Relaxed structures from a DFT study of Si(OEt)4 adsorbed on fluorinated β-Ga2O3(010), with 2.9 terminal F and 8.7 bridging F per nm²

They can include metastable forms and reference structures, such as a clean host or a free molecule. Learned potentials proposed many of the starting structures, and made any amorphous part.

A slab (C8F32Ga48H20O60Si), relaxed in r2SCAN+rVV10 with the first 48 atoms held:
169
Lattice="11.595 0 0 -2.9132 11.8541 0 0 0 34" pbc="T T F"
F 0.421 1.846 5.002
F 6.207 1.847 5.006
F 2.45 10.017 5.001
F 8.243 10.016 5
F 1.438 5.93 5.186
F 7.235 5.929 5.186
F 4.337 5.929 5.371
F 10.134 5.93 5.371
Ga 0.072 5.023 6.224
Ga 5.868 5.022 6.224
Ga 2.802 6.839 6.224
Ga 8.6 6.838 6.224
F 1.545 0.019 6.572
F 7.342 0.02 6.572
Ga 1.179 1.976 6.566
Ga 6.975 1.976 6.567
O 1.456 3.825 6.609
F 4.438 3.794 6.647
O 7.253 3.825 6.608
F 10.237 3.793 6.646
O 1.418 8.035 6.608
O 7.216 8.034 6.609
F -1.565 8.067 6.646
F 4.232 8.066 6.645
Ga 1.692 9.885 6.566
Ga 7.489 9.884 6.566
F 1.327 11.842 6.574
F 7.125 11.844 6.573
O 0.003 5.939 7.832
O 2.871 5.923 7.832
O 5.801 5.938 7.832
O 8.669 5.922 7.832
O 2.711 2.022 7.922
O 8.508 2.022 7.923
Ga 2.882 4.02 7.894
Ga 8.68 4.019 7.893
Ga -0.009 7.841 7.893
Ga 5.79 7.84 7.894
O 0.161 9.838 7.921
O 5.959 9.839 7.92
Ga 4.268 1.071 8.055
Ga 10.066 1.071 8.054
O 0.104 1.823 8.086
O 5.9 1.823 8.087
O 2.77 10.037 8.085
O 8.567 10.038 8.085
Ga -1.396 10.79 8.053
Ga 4.402 10.79 8.053
Ga -0.033 4.844 9.314
Ga 5.763 4.851 9.326
Ga 2.904 7.011 9.323
Ga 8.714 7.013 9.32
O 4.157 3.976 9.378
O 9.955 3.968 9.371
O -1.282 7.902 9.375
O 4.514 7.885 9.375
O 7.333 3.844 9.471
O 1.541 3.851 9.469
O 1.34 8.024 9.472
O 7.134 8.004 9.465
O 4.268 0.078 9.617
O 10.066 0.057 9.586
Ga 1.351 1.86 9.557
Ga 7.126 1.853 9.566
Ga 1.533 10.021 9.57
Ga 7.329 9.999 9.556
O -1.391 11.801 9.581
O 4.414 11.798 9.584
O 0.057 5.885 10.842
Ga 2.991 4.076 10.901
Ga 8.774 4.072 10.882
O 5.862 5.854 10.88
O 2.803 5.994 10.867
O 8.607 5.985 10.857
Ga -0.1 7.8 10.89
Ga 5.695 7.767 10.882
O 2.796 2.083 10.981
O 8.591 2.084 10.982
O 0.092 9.786 10.995
O 5.889 9.762 10.978
Ga 10.166 1.084 11.122
O 0.172 1.97 11.07
O 5.968 1.952 11.09
O 2.694 9.93 11.094
O 8.509 9.881 11.067
Ga -1.487 10.772 11.112
Ga 4.319 10.769 11.119
Ga 4.362 1.064 11.209
O 4.181 4.144 12.406
O 10.012 4.117 12.357
Ga 5.835 4.832 12.417
Ga 0.043 4.87 12.363
Ga 2.821 7.003 12.399
Ga 8.619 6.983 12.394
O -1.345 7.736 12.37
O 4.456 7.746 12.358
Ga 1.46 1.907 12.538
O 1.595 3.931 12.514
O 7.413 3.911 12.539
O 7.07 7.943 12.522
O 1.267 7.953 12.531
Ga 7.24 9.942 12.542
O 1.449 0.003 12.596
Ga 7.261 1.889 12.556
Ga 1.446 9.989 12.602
O 4.402 11.844 12.604
O 7.23 11.842 12.606
O 4.346 0.035 12.757
F -0.096 2.139 13.795
O 2.874 2.121 13.79
F 5.783 2.087 13.791
O 8.688 2.103 13.849
O 0.005 9.742 13.85
F 3.017 9.673 13.781
F 8.788 9.702 13.811
Ga 8.936 3.947 13.871
Ga 3.039 3.979 13.919
F 0.114 5.94 13.857
F 2.847 5.95 13.921
F 8.604 5.915 13.895
F 5.924 5.963 13.877
Ga -0.252 7.903 13.87
Ga 5.542 7.903 13.857
O 5.841 9.738 13.855
Ga 10.075 0.904 14.214
Ga -1.393 10.943 14.196
Ga 4.462 10.93 14.212
Ga 4.267 1.028 14.409
F 11.565 -0.001 15.074
F 4.575 3.908 15.126
F 3.06 11.767 15.106
H 0.445 4.088 15.325
F -0.164 11.834 15.276
F 5.848 11.846 15.272
F 9.791 4.085 15.404
F 4.786 7.767 15.439
F -0.922 7.717 15.479
H 6.879 3.871 15.814
O 2.439 3.968 15.78
O 4.343 1.8 16.235
C 1.047 4.07 16.227
H 7.845 5.241 16.419
H 5.44 5.865 16.356
H 1.169 6.2 16.473
Si 3.774 3.384 16.707
C 7.084 4.505 16.684
H 0.815 3.167 16.786
H 1.672 11.693 16.849
C 0.853 5.321 17.037
C 5.828 5.213 17.136
C 4.576 0.817 17.319
H 6.709 1.084 17.302
H -0.207 5.439 17.263
H 7.498 3.869 17.468
O 4.803 4.304 17.555
H 3.719 0.877 17.985
C 5.881 1.109 18.012
O 2.826 2.879 17.961
H 1.419 5.277 17.969
H 6.043 5.832 18.009
H 5.864 2.084 18.498
H 6.056 0.346 18.774
C 2.962 3.155 19.346
H 3.183 4.216 19.495
H 0.839 3.338 19.655
H 3.81 2.591 19.755
H 1.468 1.703 19.895
C 1.68 2.763 20.046
H 1.759 2.951 21.118

A slab (C8F32Ga48H20O60Si), relaxed in r2SCAN+rVV10 with the first 48 atoms held:
169
Lattice="11.595 0 0 -2.9132 11.8541 0 0 0 34" pbc="T T F"
F 0.421 1.846 5.002
F 6.207 1.847 5.006
F 2.45 10.017 5.001
F 8.243 10.016 5
F 1.438 5.93 5.186
F 7.235 5.929 5.186
F 4.337 5.929 5.371
F 10.134 5.93 5.371
Ga 0.072 5.023 6.224
Ga 5.868 5.022 6.224
Ga 2.802 6.839 6.224
Ga 8.6 6.838 6.224
F 1.545 0.019 6.572
F 7.342 0.02 6.572
Ga 1.179 1.976 6.566
Ga 6.975 1.976 6.567
O 1.456 3.825 6.609
F 4.438 3.794 6.647
O 7.253 3.825 6.608
F 10.237 3.793 6.646
O 1.418 8.035 6.608
O 7.216 8.034 6.609
F -1.565 8.067 6.646
F 4.232 8.066 6.645
Ga 1.692 9.885 6.566
Ga 7.489 9.884 6.566
F 1.327 11.842 6.574
F 7.125 11.844 6.573
O 0.003 5.939 7.832
O 2.871 5.923 7.832
O 5.801 5.938 7.832
O 8.669 5.922 7.832
O 2.711 2.022 7.922
O 8.508 2.022 7.923
Ga 2.882 4.02 7.894
Ga 8.68 4.019 7.893
Ga -0.009 7.841 7.893
Ga 5.79 7.84 7.894
O 0.161 9.838 7.921
O 5.959 9.839 7.92
Ga 4.268 1.071 8.055
Ga 10.066 1.071 8.054
O 0.104 1.823 8.086
O 5.9 1.823 8.087
O 2.77 10.037 8.085
O 8.567 10.038 8.085
Ga -1.396 10.79 8.053
Ga 4.402 10.79 8.053
Ga -0.031 4.848 9.321
Ga 5.756 4.848 9.32
Ga 2.908 7.016 9.315
Ga 8.706 7.012 9.321
O 4.156 3.96 9.375
O 9.955 3.973 9.376
O -1.282 7.887 9.374
O 4.514 7.893 9.374
O 1.535 3.837 9.472
O 7.335 3.857 9.466
O 1.334 8.011 9.47
O 7.135 8.018 9.47
O 4.265 0.059 9.583
O 10.055 0.063 9.584
Ga 1.343 1.839 9.57
Ga 7.139 1.862 9.557
Ga 1.525 10.002 9.559
Ga 7.342 10.008 9.564
O -1.395 11.781 9.616
O 4.402 11.804 9.585
O 2.818 5.976 10.845
Ga 2.974 4.06 10.89
Ga 8.774 4.094 10.885
O 0.071 5.865 10.864
O 5.861 5.877 10.857
O 8.607 6.007 10.872
Ga -0.114 7.783 10.894
Ga 5.692 7.79 10.887
O 2.783 2.072 10.996
O 8.58 2.098 10.979
O 0.08 9.778 10.982
O 5.875 9.779 10.98
Ga 4.362 1.086 11.117
Ga 10.151 1.095 11.117
O 0.181 1.933 11.095
O 5.961 1.976 11.069
O 2.703 9.889 11.075
O 8.499 9.91 11.087
Ga 4.301 10.781 11.123
Ga -1.488 10.795 11.208
O 4.221 4.12 12.366
O 10.008 4.114 12.366
Ga 0.052 4.849 12.393
Ga 5.851 4.875 12.391
Ga 2.83 6.987 12.368
Ga 8.634 7.042 12.399
O -1.306 7.727 12.389
O 4.457 7.739 12.373
Ga 7.232 1.921 12.546
O 1.611 3.909 12.531
O 7.397 3.912 12.519
O 1.28 7.928 12.519
O 7.054 7.956 12.532
Ga 1.413 9.949 12.543
O 7.238 0.021 12.609
O 10.067 0.022 12.603
Ga 1.43 1.869 12.603
Ga 7.201 9.977 12.551
O 1.424 11.853 12.602
O -1.468 11.823 12.756
F -0.141 2.2 13.782
F 5.679 2.152 13.811
F 8.53 5.906 13.841
O 0.002 9.735 13.801
F 2.972 9.714 13.809
O 5.772 9.759 13.841
F 8.675 9.79 13.785
O 2.868 2.116 13.854
O 8.634 2.129 13.861
Ga 3.135 3.954 13.869
Ga 8.915 3.969 13.867
F 0.026 5.909 13.91
F 2.774 5.922 13.868
F 5.869 5.936 13.89
Ga -0.178 7.878 13.913
Ga 5.548 7.909 13.877
Ga 4.263 0.913 14.203
Ga 10.014 0.936 14.21
Ga 4.393 10.961 14.215
Ga -1.396 10.828 14.412
F 5.813 0.006 15.079
F 11.43 0.11 15.101
F -1.762 7.936 15.05
F 3.021 0.022 15.283
F 8.631 0.014 15.27
H 2.355 7.84 15.41
F 3.834 4.126 15.467
F 9.58 4.169 15.479
F 4.875 7.748 15.494
O 0.34 7.853 15.798
H 1.592 5.566 16.214
H 8.269 6.265 16.211
O -1.507 10.017 16.229
C 1.717 7.707 16.282
H 7.655 7.929 16.287
Si -1.051 8.389 16.681
H 1.236 0.107 16.908
C 1.907 6.351 16.902
C 8.099 7.114 16.873
H 1.904 8.517 16.982
H 2.964 6.196 17.117
H 7.678 10.862 17.125
C -1.777 10.966 17.329
O 9.359 7.542 17.407
H 6.224 6.407 17.611
H 1.33 6.261 17.821
C 8.439 10.74 17.896
C 7.186 6.732 18.012
O -0.16 8.718 18.03
H -0.99 10.825 18.065
H 8.344 9.744 18.328
H 7.621 5.917 18.593
H 7.012 7.58 18.677
H 8.253 11.474 18.683
C -0.565 8.634 19.392
H -0.629 6.488 19.488
H -1.649 8.755 19.477
H -0.087 9.468 19.916
H 0.931 7.19 19.964
C -0.151 7.317 20.011
H -0.455 7.284 21.06

A slab (C8F32Ga48H20O60Si), relaxed in r2SCAN+rVV10 with the first 48 atoms held:
169
Lattice="11.595 0 0 -2.9132 11.8541 0 0 0 34" pbc="T T F"
F 0.421 1.846 5.002
F 6.207 1.847 5.006
F 2.45 10.017 5.001
F 8.243 10.016 5
F 1.438 5.93 5.186
F 7.235 5.929 5.186
F 4.337 5.929 5.371
F 10.134 5.93 5.371
Ga 0.072 5.023 6.224
Ga 5.868 5.022 6.224
Ga 2.802 6.839 6.224
Ga 8.6 6.838 6.224
F 1.545 0.019 6.572
F 7.342 0.02 6.572
Ga 1.179 1.976 6.566
Ga 6.975 1.976 6.567
O 1.456 3.825 6.609
F 4.438 3.794 6.647
O 7.253 3.825 6.608
F 10.237 3.793 6.646
O 1.418 8.035 6.608
O 7.216 8.034 6.609
F -1.565 8.067 6.646
F 4.232 8.066 6.645
Ga 1.692 9.885 6.566
Ga 7.489 9.884 6.566
F 1.327 11.842 6.574
F 7.125 11.844 6.573
O 0.003 5.939 7.832
O 2.871 5.923 7.832
O 5.801 5.938 7.832
O 8.669 5.922 7.832
O 2.711 2.022 7.922
O 8.508 2.022 7.923
Ga 2.882 4.02 7.894
Ga 8.68 4.019 7.893
Ga -0.009 7.841 7.893
Ga 5.79 7.84 7.894
O 0.161 9.838 7.921
O 5.959 9.839 7.92
Ga 4.268 1.071 8.055
Ga 10.066 1.071 8.054
O 0.104 1.823 8.086
O 5.9 1.823 8.087
O 2.77 10.037 8.085
O 8.567 10.038 8.085
Ga -1.396 10.79 8.053
Ga 4.402 10.79 8.053
Ga -0.034 4.845 9.315
Ga 5.762 4.848 9.321
Ga 2.905 7.013 9.322
Ga 8.713 7.013 9.32
O 4.155 3.973 9.375
O 9.955 3.969 9.372
O -1.281 7.901 9.377
O 4.514 7.888 9.376
O 7.333 3.844 9.47
O 1.541 3.85 9.47
O 1.34 8.024 9.473
O 7.134 8.004 9.465
O 4.268 0.079 9.617
O 10.067 0.056 9.585
Ga 1.351 1.859 9.557
Ga 7.128 1.852 9.563
Ga 1.532 10.021 9.571
Ga 7.33 9.998 9.557
O -1.39 11.801 9.581
O 4.414 11.796 9.584
O 0.058 5.884 10.845
Ga 2.989 4.077 10.897
Ga 8.774 4.073 10.883
O 5.859 5.853 10.871
O 2.804 5.996 10.866
O 8.607 5.987 10.859
Ga -0.1 7.8 10.895
Ga 5.696 7.766 10.886
O 2.796 2.081 10.985
O 8.595 2.081 10.979
O 0.091 9.787 10.999
O 5.89 9.762 10.978
Ga 10.171 1.082 11.121
O 0.174 1.972 11.069
O 5.97 1.951 11.086
O 2.692 9.932 11.097
O 8.51 9.885 11.068
Ga -1.486 10.775 11.115
Ga 4.32 10.766 11.118
Ga 4.365 1.064 11.21
O 4.176 4.131 12.393
O 10.01 4.121 12.361
Ga 5.831 4.814 12.396
Ga 0.045 4.865 12.364
Ga 2.825 7.007 12.396
Ga 8.621 6.987 12.394
O -1.339 7.733 12.38
O 4.459 7.753 12.366
Ga 1.466 1.913 12.539
Ga 7.27 1.884 12.548
O 1.597 3.931 12.522
O 7.414 3.904 12.529
O 1.269 7.952 12.535
O 7.075 7.953 12.518
Ga 7.238 9.942 12.545
O 1.453 0.009 12.6
Ga 1.445 9.993 12.606
O 4.401 11.839 12.604
O 7.228 11.84 12.606
O 4.339 0.04 12.762
F -0.109 2.146 13.777
O 2.863 2.131 13.82
F 5.795 2.061 13.781
O 8.691 2.105 13.846
F 5.939 5.964 13.823
F 3.015 9.667 13.787
F 8.794 9.703 13.809
Ga 3.051 3.985 13.929
Ga 8.928 3.953 13.869
F 0.112 5.927 13.861
F 2.85 5.949 13.916
F 8.597 5.923 13.893
Ga -0.24 7.899 13.878
Ga 5.555 7.897 13.866
O 0.007 9.742 13.855
O 5.834 9.737 13.861
Ga 10.072 0.903 14.211
Ga -1.384 10.945 14.198
Ga 4.454 10.93 14.214
Ga 4.27 1.038 14.42
F 4.69 3.93 15.004
F 3.042 11.755 15.114
F 8.656 11.85 15.065
F -0.146 11.843 15.284
F 5.842 11.85 15.272
F 9.671 4.114 15.454
F -0.861 7.701 15.503
F 4.909 7.687 15.483
H 0.678 4.634 15.678
O 2.628 4.043 15.85
H 0.857 2.082 15.944
H 6.972 3.936 16.075
H 6.408 5.621 16.077
O 4.405 1.867 16.235
C 1.281 4.128 16.43
Si 4.083 3.53 16.665
C 6.584 4.749 16.706
C 0.709 2.775 16.77
H -0.364 2.889 16.936
H 1.608 11.774 16.914
H 6.765 0.995 17.211
C 4.62 0.912 17.343
O 5.345 4.344 17.292
H 1.357 4.775 17.301
H 8.509 5.399 17.373
H 1.173 2.359 17.661
C 7.564 5.07 17.807
C 5.981 1.113 17.959
H 3.813 1.071 18.054
O 3.298 3.288 18.095
H 6.071 2.101 18.41
H 7.757 4.192 18.427
H 7.169 5.865 18.442
H 6.133 0.365 18.739
H 3.695 5.78 19.057
C 3.7 3.659 19.407
H 4.786 3.589 19.507
H 2.155 5.143 19.669
C 3.241 5.062 19.742
H 3.245 2.933 20.089
H 3.535 5.325 20.76

A slab (C8F32Ga48H20O60Si), relaxed in r2SCAN+rVV10 with the first 48 atoms held:
169
Lattice="11.595 0 0 -2.9132 11.8541 0 0 0 34" pbc="T T F"
F 0.421 1.846 5.002
F 6.207 1.847 5.006
F 2.45 10.017 5.001
F 8.243 10.016 5
F 1.438 5.93 5.186
F 7.235 5.929 5.186
F 4.337 5.929 5.371
F 10.134 5.93 5.371
Ga 0.072 5.023 6.224
Ga 5.868 5.022 6.224
Ga 2.802 6.839 6.224
Ga 8.6 6.838 6.224
F 1.545 0.019 6.572
F 7.342 0.02 6.572
Ga 1.179 1.976 6.566
Ga 6.975 1.976 6.567
O 1.456 3.825 6.609
F 4.438 3.794 6.647
O 7.253 3.825 6.608
F 10.237 3.793 6.646
O 1.418 8.035 6.608
O 7.216 8.034 6.609
F -1.565 8.067 6.646
F 4.232 8.066 6.645
Ga 1.692 9.885 6.566
Ga 7.489 9.884 6.566
F 1.327 11.842 6.574
F 7.125 11.844 6.573
O 0.003 5.939 7.832
O 2.871 5.923 7.832
O 5.801 5.938 7.832
O 8.669 5.922 7.832
O 2.711 2.022 7.922
O 8.508 2.022 7.923
Ga 2.882 4.02 7.894
Ga 8.68 4.019 7.893
Ga -0.009 7.841 7.893
Ga 5.79 7.84 7.894
O 0.161 9.838 7.921
O 5.959 9.839 7.92
Ga 4.268 1.071 8.055
Ga 10.066 1.071 8.054
O 0.104 1.823 8.086
O 5.9 1.823 8.087
O 2.77 10.037 8.085
O 8.567 10.038 8.085
Ga -1.396 10.79 8.053
Ga 4.402 10.79 8.053
Ga -0.043 4.849 9.318
Ga 5.766 4.851 9.319
Ga 2.913 7.023 9.311
Ga 8.702 7.02 9.312
O 4.161 3.969 9.368
O 9.953 3.96 9.373
O -1.284 7.894 9.376
O 4.521 7.893 9.391
O 7.33 3.838 9.472
O 1.536 3.857 9.46
O 1.34 8.019 9.47
O 7.128 8.014 9.472
O 4.257 0.062 9.586
O 10.062 0.052 9.579
Ga 7.141 1.835 9.571
Ga 1.343 1.857 9.552
Ga 1.545 10.009 9.568
Ga 7.324 9.997 9.563
O -1.397 11.8 9.584
O 4.404 11.776 9.622
O 8.617 5.978 10.838
Ga 2.973 4.088 10.867
Ga 8.77 4.057 10.888
O 0.069 5.881 10.852
O 5.858 5.874 10.861
O 2.823 6.006 10.855
Ga -0.106 7.794 10.889
Ga 5.685 7.79 10.928
O 2.783 2.093 10.967
O 8.582 2.069 10.99
O 0.083 9.773 10.981
O 5.873 9.779 11.006
Ga 4.354 1.089 11.124
Ga 10.157 1.078 11.113
O 5.984 1.921 11.095
O 0.157 1.979 11.058
O 2.706 9.914 11.092
O 8.5 9.88 11.077
Ga -1.494 10.768 11.118
Ga 4.309 10.803 11.225
O 4.212 4.102 12.338
O 10.013 4.126 12.367
Ga 5.85 4.836 12.37
Ga 0.051 4.869 12.378
Ga 2.842 7.027 12.376
Ga 8.624 6.991 12.357
O -1.331 7.723 12.396
Ga 1.434 1.916 12.524
O 1.603 3.91 12.49
O 7.413 3.912 12.511
O 4.487 7.73 12.461
O 1.271 7.949 12.529
O 7.071 7.923 12.517
O 1.445 0.024 12.588
O 4.278 0.03 12.618
Ga 7.226 1.872 12.61
Ga 7.209 9.943 12.559
Ga 1.434 9.988 12.572
O 7.227 11.851 12.6
O 4.345 11.824 12.784
O 2.824 2.123 13.847
O 8.674 2.128 13.843
F -0.109 2.186 13.798
F 5.663 2.233 13.76
Ga 3.115 3.952 13.828
F 2.737 5.882 13.82
F 8.789 9.729 13.793
O -0.02 9.761 13.823
F 2.917 9.769 13.784
Ga 8.919 3.963 13.866
F 0.077 5.913 13.882
F 5.824 5.891 13.881
F 8.557 5.925 13.858
Ga -0.201 7.905 13.87
O 5.834 9.713 13.864
Ga 5.621 7.884 13.983
Ga 4.205 0.948 14.235
Ga 10.091 0.939 14.192
Ga -1.384 10.978 14.201
Ga 4.454 10.885 14.458
F 0.062 0.036 15.055
H 2.398 7.809 15.073
F 5.546 0.193 15.178
H 8.634 7.924 15.152
F 2.797 0.021 15.276
F 8.944 0.055 15.305
F 3.799 4.127 15.44
F 9.531 4.173 15.499
O 4.345 7.377 15.574
F -0.612 7.734 15.572
H 6.133 4.434 15.698
O 6.689 7.626 15.7
C 2.958 7.7 15.996
C 8.089 7.843 16.081
F 4.256 10.257 16.089
H 2.425 5.643 16.388
H 7.791 9.947 16.392
H 3.007 8.669 16.483
H 8.433 6.942 16.59
C 6.438 4.527 16.741
H 7.513 4.71 16.788
Si 5.498 7.135 16.757
C 2.387 6.617 16.869
C 8.231 9.093 16.907
H 6.566 2.422 17.065
H 1.345 6.872 17.076
H 9.297 9.276 17.067
O 5.763 5.668 17.324
H 4.984 3.123 17.449
C 6.06 3.285 17.504
H 2.915 6.55 17.824
H 7.751 8.996 17.881
O 5.22 8.129 17.972
H 6.359 3.365 18.55
C 5.16 7.875 19.381
H 4.994 6.808 19.556
H 3.089 8.438 19.558
H 6.13 8.142 19.811
H 4.23 9.773 19.757
C 4.058 8.719 19.974
H 4.022 8.582 21.056

The free adsorbate (C8H20O4Si), relaxed in r2SCAN+rVV10:
33
C8H20O4Si
Si -0.239 -0.487 -0.501
C 2.703 1.387 -0.783
C 1.257 1.767 -0.545
O 0.563 0.757 0.188
H 2.767 0.497 -1.409
H 3.204 1.182 0.165
H 3.228 2.202 -1.283
H 0.747 1.954 -1.497
H 1.194 2.684 0.048
C -2.294 2.206 -1.158
C -2.513 0.714 -1.301
O -1.306 0.024 -1.613
H -3.246 2.71 -0.978
H -1.627 2.426 -0.323
H -1.855 2.617 -2.069
H -2.951 0.3 -0.386
H -3.206 0.509 -2.12
C 2.441 -2.353 0.187
C 1.324 -2.667 -0.787
O 0.732 -1.489 -1.329
H 2.884 -3.278 0.561
H 3.223 -1.765 -0.295
H 2.066 -1.785 1.041
H 1.707 -3.236 -1.637
H 0.552 -3.27 -0.298
C -1.944 0.07 2.496
C -0.891 -0.946 2.11
O -0.967 -1.268 0.723
H -2.941 -0.298 2.25
H -1.905 0.27 3.569
H -1.777 1.011 1.968
H 0.106 -0.566 2.352
H -1.041 -1.881 2.656
